Simulation summary

WC run on SnCdS2 (space group C2), on the lattice of SnHgS2 finished: calculated smallest direct gap = 1.075 eV
HSE06 run on strontium peroxide (space group Cmcm) finished: calculated smallest direct gap = 4.816 eV
HSE06+D3(BJ) run on SbSe2S3F (space group P1), on the lattice of AsSe2S3F (remark: doubtful: it relaxed to a cell whose proportions differ from the given one's by over 8%) finished: calculated smallest direct gap = 1.531 eV
evGW0@r2SCAN run on Al2TeSe4 (space group I4/m), -3% uniaxial strain along [110], other dimensions held finished: calculated smallest direct gap = 3.029 eV